First-principles data

crystal; space group; system; theory; calculated energy band gap [eV]
NaSnCl3; Pm; -; r2SCAN; 3.44
Mg5Be2Se3Te4; R3m; -; HSE06; 2.55
WCo3Si5; I-4m2; -; PBEsol; 0.00
SrCa3Pt2Pd; R3m; R3m order with 25% unlike pairs; HSE06; 0.00